HSE06 on r²SCAN geometries gives an In atom (neighbours O at 2.06, 2.07, 2.09 and 2.09 Å; nearest metal In at 3.40 Å; 3.56 Å from the defect) at an O vacancy holding one H (charge 0; as H on metal; the missing O was bonded to 2 In, 1 Ga and 1 Zn; nearest metals In at 2.1 Å, Zn at 2.2 Å, In at 2.3 Å, Ga at 3.2 Å and Ga at 3.4 Å) in amorphous InGaZnO4 (cooled at 270 K/ps) (remark: a learned potential made the glass; it may ionize in a larger cell; this form is never the stable one in HSE06) a spin-up minus spin-down s-electron count in the atomic PAW sphere of 0.003 electrons, a p-orbital spin population in the atom's PAW sphere of 0.000 electrons and a d-projected spin population within the atomic PAW sphere of 0.000 electrons.